r2SCAN+rVV10 run on six-coordinate site of α-AlF3(01-12), reaction Al(NH2)2* + F* + NH3(g) → Al(NH2)3* + HF(g) at a top Al atom (originally bonded to 6 F), 1.92 nm² slab cell (remark: not checked against measurements) finished: reaction energy of the ligand's uptake = 0.85 eV
ωB97M-V//r2SCAN+rVV10 run on (110) CuI, reaction Cu* + PMe3(g) → Cu(PMe3)* at a top Cu atom (originally bonded to 3 I), 1.52 nm² slab cell (remark: not checked against measurements; includes a rearrangement of the surface) finished: reaction energy of the ligand's uptake = -1.22 eV